Crystal	Symmetry	Case	Theory	Theoretical band gap [eV]	experiment
Pd3TaTi2Si3	No. 38	-	r²SCAN	0.00	-
NiRuSi4	No. 166	at 4 GPa	vdW-DF-cx	0.00	-
SiGe	No. 51	-	HSE06	0.93	Si0.5Ge0.5 (alloy, amorphous): optical gap 1.43 eV (film, hydrogenated a-Si,Ge:H, about 50 at.% Ge, magnetron sputtered, Tauc plot)
InGaS2	-	sheet	LDA	2.11	-
ScTaO4	Cmmm	-3.6% biaxial strain in the (001) plane, other dimensions held	PBEsol	2.60	-
BiLiNa2O4	No. 187	-	revPBE	0.00	-
ZrS2	P42/nmc	-	HSE06@PBE	1.89	ZrS2 (P-3m1): band gap 1.82 eV
LuInScAlO6	R3	-	r2SCAN0	6.48	-